BPd2 [Pnnm, orthorhombic], for T = 300 K by r2SCAN meta-GGA (remark: metallic, and in good metals electrons carry most of the heat; the lattice part leaves out scattering by electrons, so may be too high) => electronic heat conductivity λe at 300 K by the Wiedemann–Franz–Lorenz law 65 W/m·K, phononic part of the thermal conductivity for heat flow along the crystallographic a axis 4.1 W/m·K, lattice thermal conductivity along the b axis 4.3 W/m·K, phonon thermal conductivity parallel to c 5.1 W/m·K
CrB-type scandium monosilicide [Cmcm, orthorhombic], for T = 300 K by r2SCAN meta-GGA (remark: metallic, and in good metals electrons carry most of the heat; the lattice part leaves out scattering by electrons, so may be too high) => electronic heat conductivity λe at 300 K by the Wiedemann–Franz–Lorenz law 41 W/m·K, phononic part of the thermal conductivity for heat flow along the crystallographic a axis 32 W/m·K, lattice thermal conductivity along the b axis 21 W/m·K, phonon thermal conductivity parallel to c 35 W/m·K
B27-titanium monoboride, for T = 300 K by r2SCAN meta-GGA (remark: metallic, and in good metals electrons carry most of the heat; the lattice part leaves out scattering by electrons, so may be too high) => electronic heat conductivity λe at 300 K by the Wiedemann–Franz–Lorenz law 46 W/m·K, phononic part of the thermal conductivity for heat flow along the crystallographic a axis 77 W/m·K, lattice thermal conductivity along the b axis 87 W/m·K, phonon thermal conductivity parallel to c 66 W/m·K [expt.: TiB (Pnma): thermal conductivity = 19.5 W/(m K) (ceramic, nanostructured, hot-pressed)]
B19 IrW, for T = 300 K by r2SCAN meta-GGA (remark: metallic, and in good metals electrons carry most of the heat; the lattice part leaves out scattering by electrons, so may be too high) => electronic heat conductivity λe at 300 K by the Wiedemann–Franz–Lorenz law 62 W/m·K, phononic part of the thermal conductivity for heat flow along the crystallographic a axis 42 W/m·K, lattice thermal conductivity along the b axis 57 W/m·K, phonon thermal conductivity parallel to c 25 W/m·K
PtTe [R-3m, rhombohedral], for T = 300 K by r2SCAN+rVV10 (remark: metallic, and in good metals electrons carry most of the heat; the lattice part leaves out scattering by electrons, so may be too high) => electronic thermal conductivity at 300 K from the Wiedemann–Franz law (r2SCAN) 55 W/m·K, κL 9.1 W/m·K, κ_lat without phonon-isotope scattering 9.2 W/m·K, κph with boundary scattering for 100 nm grains 5.0 W/m·K, thermal diffusivity of the lattice 5.2 mm²/s, heat capacity at constant volume (Cv) 1.75 MJ/(m³ K), specific-heat-weighted anharmonic phonon linewidth in percent of frequency 0.57
ordered NiGe0.25Si0.75 [P21/m, monoclinic], for T = 300 K by r2SCAN meta-GGA (remark: metallic, and in good metals electrons carry most of the heat; the lattice part leaves out scattering by electrons, so may be too high) => electronic thermal conductivity at 300 K from the Wiedemann–Franz law (PBEsol) 74 W/m·K, phononic part of the thermal conductivity for heat flow along the crystallographic a axis 8.5 W/m·K, lattice thermal conductivity along the b axis 7.5 W/m·K, phonon thermal conductivity parallel to c 7.7 W/m·K
AlN3Ti4 MAX phase, for T = 300 K by r2SCAN meta-GGA (remark: metallic, and in good metals electrons carry most of the heat; the lattice part leaves out scattering by electrons, so may be too high) => electronic heat conductivity λe at 300 K by the Wiedemann–Franz–Lorenz law 16 W/m·K, κL 32 W/m·K, κ_lat without phonon-isotope scattering 34 W/m·K, κph with boundary scattering for 100 nm grains 19 W/m·K, thermal diffusivity of the lattice 12 mm²/s, heat capacity at constant volume (Cv) 2.76 MJ/(m³ K), specific-heat-weighted anharmonic phonon linewidth in percent of frequency 0.48 [expt.: thermal conductivity = 12 W/(m K) (ceramic)]
MoNTa [P4/nmm, tetragonal], for T = 300 K by r2SCAN meta-GGA (remark: metallic, and in good metals electrons carry most of the heat; the lattice part leaves out scattering by electrons, so may be too high) => electron thermal conductivity at 300 K via the Wiedemann–Franz relation (PBEsol including spin–orbit interaction) 63 W/m·K, phononic part of the thermal conductivity for heat flow along the crystallographic a axis 53 W/m·K, lattice thermal conductivity along the b axis 53 W/m·K, phonon thermal conductivity parallel to c 20 W/m·K